Simulation summary

Compound; Space group; Theory; Formation energy [eV/atom]
cubic Li2MgGa; F-43m, No. 216; DFT-r2SCAN; -0.3